PBEsol on rescaled r2SCAN geometries predicts that an extra F atom in amorphous TiN (mean over cells, without zero-point energy) (remark: not checked against measurements; the glass itself settled at a site, which makes this unsure; a most stable site has a host atom moved to another place, and a lower one may have been missed; a cell of the glass isn't fully settled; a learned potential made the glass) has a solution energy at the most stable site (per atom, from F2 gas) of -4.64 eV. harmonic transition-state theory on optB88-vdW//rev-vdW-DF2 predicts that the reaction Ru(Me-amd)2(CO)2* → Ru(CH3NC(CH3)NCH2)(Me-amd)(CO)2* + H* on Al-terminated RuAl(100) precovered with 22.3 Ru per nm² (1.61 nm² cell, Me-amd: N,N'-dimethylacetamidinate) (remark: the same calculation in rev-vdW-DF2 missed its lab check on clean surfaces' barriers; the search may have missed a lower arrangement of the layer; may be too fast, as any rise to the separated fragments isn't counted) has a log10 of the reaction probability per collision from the gas (300 °C) of 0.0. B3LYP-D4/C-PCM predicts that TS2 for Si–N bond cleavage in Si(NH2)2(OH)–N(SiH3)2 (silicon nitride cluster model) by H2F3⁻ in water (3 further explicit waters, etchant at 1 mol/L, associative path; at this point: 2 H transfers) has a Si-N distance (bond to the leaving group) of 1.751 Å and a magnitude of the imaginary frequency of 509 cm-1. LC-ωPBE-D3(BJ)/SMD//B3LYP-D4 predicts that the reaction Si(OH)3-OSi(CH3)3 + HF2⁻ (aqueous Si–O cleavage, cluster model for silylated oxides or low-k films) (3 further explicit waters, etchant at 1 mol/L, associative path) (remark: this method missed its lab check; in ωB97M-V/SMD it lies below a neighboring minimum, so is no barrier from that side) has a Gibbs energy of the second transition state relative to the separated reactants (Si-O breaks, 25 °C) of 46.4 kJ/mol. PBEsol on HSE06 geometries predicts that a Hg-on-Al substitution (Hg(Al)) in α-Al2O3 (space group R-3c) (charge +2, spin 1/2, about C1 symmetry, nucleus: O with 3 Al at 1.92 to 2.10 Å and 1 Hg at 2.05 Å, 2.69 Å from the atom with the most spin) has an isotropic ¹⁷O hyperfine coupling a of -7.78 MHz, an axial ¹⁷O hyperfine coupling b (A∥ = a + 2b) of -7.84 MHz, a quadrupole coupling eQVzz/h of ¹⁷O of -7.95 MHz and a net spin on the atom (in its Voronoi cell) of 0.043 electrons. HSE06+D3(BJ)//r2SCAN+rVV10 gives ZnO(10-10)-supported Fe_6 (clean surface, wurtzite phase) (unreacted with the surface) (remark: the same calculation in r2SCAN+rVV10 missed its lab check; a larger cell may hold a lower, longer shape; rests on an intact structure that is metastable against reacting with the surface; the program warned about an electronic state; the flat form isn't level) an energy of the heaped or upright form less the flat-lying form of 0.15 eV. PBEsol on HSE06 geometries predicts that the Ti-B pair (Ti(Mg)–B(Mg)) in MgO (charge +1, spin 1, about C1 symmetry) has a net spin on all the B atoms of 0.03 electrons, a net spin on all the Mg atoms of 0.14 electrons, a net spin on all the O atoms of 0.30 electrons and a net spin on all the Ti atoms of 1.52 electrons. r2SCAN molecular dynamics predicts that one impact of a neutral 50 eV Ar atom on (100) face of TiN with no adsorbed species (incident at 55° from the normal, on a line that passes 1.89 Å from N at the top and 1.72 Å from Ti 0.2 Å below the top, slab at 0 K, at the moment of the greatest force on the projectile) (remark: one trajectory, not a mean) has a force on the projectile of 21.3 eV/Å, a distance from the projectile to the nearest N atom of 1.53 Å, a depth of the projectile (below the host's highest atom, negative above it) of -0.96 Å and a kinetic energy of the projectile of 25.62 eV.